## NiInCr4Se8 [F-43m]
DFT (r2SCAN) results
formation energy: -0.75 eV per atom

## Sc2SiTe [I41/amd]
DFT (r2SCAN) results
magnetic moment: 0.00 μB per atom

## HgIn4P4S [R3m]
r²SCAN+rVV10 results
formation energy: -0.34 eV per atom

## Pd13Se2 [P-1]
DFT (r2SCAN) results
magnetic moment: 0.00 μB per atom

## La3Y2Bi3 [P63/mcm]
r²SCAN+rVV10 results
remark: the magnetic order is undecided
magnetic moment: 0.00 μB per atom

## SrMn2F6 [P-31m]
r²SCAN+U results
remark: the magnetic order is undecided
magnetic moment: 1.11 μB per atom

## ordered Mg0.25Hg0.25Zn0.5S [I-4]
r²SCANh results
electronic permittivity: 5.27
lowest optical vibration at Γ: 55 cm⁻¹
highest vibration at Γ, with the longitudinal shift: 379 cm⁻¹

## NaBa3Ti5Ta3O21 [Cmc21]
DFT (r2SCAN) results
formation energy: -3.26 eV per atom